{"formula": "amorphous InGaZnO4 with a low mass density of 5.53 g cm⁻³", "case": "In atom (neighbours O at 2.06, 2.15, 2.15, 2.38 and 2.40 Å; nearest metal Ga at 3.01 Å; 1.93 Å from the defect) with the most spin in its sphere at an O vacancy (charge +1; the missing O was bonded to 2 In and 1 Ga; nearest metals Ga at 1.3 Å, In at 1.9 Å, In at 2.7 Å, Ga at 3.3 Å and Zn at 3.6 Å)", "xc": "LAK on r2SCAN geometries", "remark": "not checked against measurements; a learned potential made the glass; the isotropic part lacks core polarization; this form is never the stable one in HSE06", "isotropic hyperfine interaction with the indium-115 nucleus [MHz]": 1779, "¹¹⁵In hyperfine coupling tensor principal component (smallest in magnitude) [MHz]": 1704, "principal value of A(¹¹⁵In) with the second-largest magnitude [MHz]": 1707, "largest-magnitude eigenvalue of the In-115 hyperfine matrix [MHz]": 1924}